First-principles data

AuCu3-type YIn3 (Pm-3m), (110) surface, ending in half a plane of In over YIn / DFT (r2SCAN) / mean of the two principal surface stresses (tension positive): 1.1 N/m
Gd4B3C4 (P2/m), (11-1) surface, ending in GdBC over Gd2BC2 / DFT (r2SCAN) / mean of the two principal surface stresses (tension positive): 1.4 N/m
tetragonal Ba5Sr4 (I4/mmm), (100) surface, 2 Ba termination above Sr / DFT (r2SCAN) / mean of the two principal surface stresses (tension positive): 0.5 N/m
orthorhombic Sc2SeS2 (Immm), (011) surface, S termination above Sc / DFT (r2SCAN) / mean of the two principal surface stresses (tension positive): 0.3 N/m
triclinic Fe3Al3Si2 (P-1), (10-1) surface, FeSi termination above Al / DFT (r2SCAN) / mean of the two principal surface stresses (tension positive): 1.3 N/m
Zr2CuSb3 (P-4m2), (100) surface, ending in half a plane of ZrSb2 over ZrCuSb / DFT (r2SCAN) / mean of the two principal surface stresses (tension positive): -1.3 N/m
orthorhombic Li7Ge2 (Cmmm), (100) surface, 2 Li termination above Li3Ge / DFT (r2SCAN) / mean of the two principal surface stresses (tension positive): 0.6 N/m
orthorhombic Y2Rh3Ge5 (Ibam), (010) surface, Ge termination above Rh / DFT (r2SCAN) / mean of the two principal surface stresses (tension positive): 1.2 N/m